Computed values

FeMn2Si (space group F-43m) / HSE06 (remark: not the ground state) / calculated energy gap: 0.00 eV
K2GeClBr3 (space group Immm) / PBEsol / calculated energy gap: 1.00 eV
Cu2HgGeS2Te2 (space group Fmm2) / r2SCAN-L / calculated energy gap: 0.00 eV
Pd8Te (space group I4/mmm) / rev-vdW-DF2 / calculated energy gap: 0.00 eV